DFT results

InP (space group F4̄3m), Ge_In at the P core of the perfect 60° dislocation, Burgers vector 1/2⟨110⟩, line along ⟨110⟩, glide plane (111), core structure: glide set, with a 5/7 ring and a single period, one defect per 16.7 Å of line by HSE06 on r2SCAN geometries (remark: not checked against measurements) → thermodynamically stable defect charge state at the core, EF at 63% of the band gap above the VBM 1 e, most stable charge state in the bulk with the Fermi level 63% of the way up the gap 1 e
SiC (space group F4̄3m), V_C defect at the 30° Shockley partial with C core, Burgers vector 1/6⟨112⟩, line along ⟨110⟩, glide plane (111), core structure: glide set, with its core atoms paired along the line, one defect per 12.3 Å of line by HSE06 on r2SCAN geometries (remark: not checked against measurements) → equilibrium charge state q at the dislocation core for EF = E_VBM + Eg/2 1 e, equilibrium charge state q in the bulk for EF = E_VBM + Eg/2 2 e, +1/0 charge-state transition energy at the dislocation core, referenced to the bulk valence band edge 1.28 eV, (+2/+1) transition level above the bulk valence band maximum for the defect in bulk material 1.75 eV, (+1/0) transition level above the bulk valence band maximum for the defect in bulk material 1.82 eV
AlN (space group P6₃mc), Al-site V at an a+c mixed threading dislocation (TMD), b = (1/3)⟨11-23⟩, u = [0001], gliding on (11̄00), lowest-energy core of those found, linear defect density 1/(10.0 Å) by HSE06 on r2SCAN geometries (remark: not checked against measurements) → equilibrium charge state q at the dislocation core for EF = E_VBM + Eg/2 0.00 e, equilibrium charge state q in the bulk for EF = E_VBM + Eg/2 0.00 e, +2/+1 charge-state transition energy at the dislocation core, referenced to the bulk valence band edge 2.07 eV, +1/0 charge-state transition energy at the dislocation core, referenced to the bulk valence band edge 2.50 eV, 0/-1 charge-state transition energy at the dislocation core, referenced to the bulk valence band edge 3.50 eV, (+2/+1) transition level above the bulk valence band maximum for the defect in bulk material 1.32 eV